monoclinic Tl₂Mg₃Cl₈ (space group C2/m, #12), (311̄) facet; r2SCAN+rVV10; surface energy 0.24 J m-2
CuAu-ordered In₀.₅Ga₀.₅Sb (space group P4̄m2, #115), (100) facet; r2SCAN+rVV10; surface energy 0.60 J m-2
C15 ZrNi₂, neutral Ni vacancy; DFT (r2SCAN); total magnetic moment change ΔM upon vacancy formation 0.00 Bohr magnetons
triclinic Sr₂FeN₂ (space group P1̄, #2), (010) facet; DFT (r2SCAN) (remark: may be polar); surface energy 0.90 J m-2
orthorhombic ordered InAs₀.₇₅P₀.₂₅ (space group Pmm2, #25), Zn interstitial; r2SCAN+rVV10; change in cell volume induced by one extra zinc atom 21.7 Å3; ΔM_tot of the cell on adding one Zn atom 0.00 Bohr magnetons
tetragonal Ti₄VSiSb₂ (space group I4/mcm, #140); DFT (r2SCAN); density ρ 6.31 g cm⁻³; signed distance to the hull of all other phases (positive above) -8 meV atom⁻¹; cohesive energy per atom 4.80 eV atom⁻¹; N(EF) 0.80 per eV per atom
olivine-type Er₂ZnS₄; DFT (r2SCAN); E_f -1.99 eV atom⁻¹
rhombohedral Mn₃WO₆ (space group R3̄, #148); r2SCAN+U+rVV10; modulus of rigidity 49 GPa; modulus of elasticity 131 GPa
CsNaAu2 (space group Pnma); DFT (r2SCAN); total magnetic moment per atom 0.00 Bohr magnetons per atom
orthorhombic AgZnInTe₃ (space group C222₁, #20); r2SCAN+rVV10; volume 31.6 Å3/atom
orthorhombic YNi₅Zn₇ (space group Imm2, #44), (001) facet; RPBE; E_ads(H) from RPBE -0.49 eV; E_ads(S) from RPBE -2.00 eV; DFT-RPBE ΔΔE_ads(H − S) 1.52 eV
triclinic Sc₄Zr₃O₁₂ (space group P1̄, #2); r2SCAN+rVV10; modulus of rigidity 81 GPa; modulus of elasticity 213 GPa
monoclinic YCu₁₁Al (space group C2/m, #12); DFT (r2SCAN); density ρ 7.93 g cm⁻³; signed distance to the hull of all other phases (positive above) 20 meV atom⁻¹; cohesive energy per atom 4.02 eV atom⁻¹; N(EF) 0.36 per eV per atom
CoPt2 (space group I41/amd); DFT (r2SCAN); magnetization 0.77 T; absolute spin polarisation at the Fermi level 40 %; lowest energy among non-FM spin configurations, referenced to FM 22 meV per magnetic atom
RbUBr6 (space group R-3); r2SCAN+rVV10; largest site-resolved magnetic moment 1.20 Bohr magnetons; magnetization 0.00 T; lowest energy among non-FM spin configurations, referenced to FM -1 meV per magnetic atom
orthorhombic ScTi₄N₅ (space group Immm, #71), temperature: 1600; PET-MAD, by classical dynamics; average linear CTE (300–1600 K, MD with a universal MLIP) 9.2 ×10⁻⁶ K⁻¹
triclinic Rb₂TiTe₂Se (space group P1̄, #2); r2SCAN+rVV10; theoretical band gap Eg 1.00 eV
rhombohedral Fe₆CoAl (space group R3̄m, #166), (134̄1) facet; DFT (r2SCAN); surface energy 2.53 J m-2
Ba2F5 (space group R-3m), (02-21) surface; r2SCAN+rVV10; surface energy 0.41 J m-2
tetragonal ZrAl₂Ge (space group I4/mmm, #139); RPA on RPBE's orbitals, for r2SCAN's lowest face; surface energy in the random phase approximation 1.24 J m-2
8H-SiC, temperature: 300, carriers: holes, doping: 19; r2SCAN's bands with HSE06's correction to the gap (without spin-orbit coupling); theoretical E_CBM − E_VBM of the bands used 2.65 eV
rhombohedral CaZrMo(PO₄)₃ (space group R3c, #161), (011̄2) facet; r2SCAN+U; surface energy 0.93 J m-2
trigonal Zr₉Te₁₇ (space group P3m1, #156), spin-unpolarized; r2SCAN+rVV10; density ρ 5.91 g cm⁻³; cohesive energy per atom 4.70 eV atom⁻¹; N(EF) 0.551 per eV per atom
tetragonal WSi2 (space group I4/mmm), interstitial Ga; DFT (r2SCAN); change in cell volume induced by one extra gallium atom 22.3 Å3; ΔM_tot of the cell on adding one Ga atom 0.00 Bohr magnetons